DFT results

- S impurity at the (20-21) symmetric tilt boundary with [1-210] tilt axis in hexagonal close-packed Ru, most stable interstitial site, one solute atom per 0.72 nm²: r2SCAN (remark: this method missed its lab check) segregation energy relative to a substitutional site in bulk Ru (negative = favorable segregation) -0.59 eV